Task: estimate the r2SCAN molecular dynamics result for the recoil ejection of H from the surface of Si(110), with one H on each top Si atom, then modified (added HF: 3.2 per nm²) (kick along the outward normal to the H atom, which has 1 H-Si bond to the surface and lies 0.03 Å below the highest atom, 1.25 nm² cell at 0 K) (remark: not checked against measurements).
Answer: outward kinetic energy of escaped hydrogen (estimated, 4.369 eV recoil) 0.14 eV and outward kinetic energy of escaped hydrogen (estimated, 5.711 eV recoil) 1.61 eV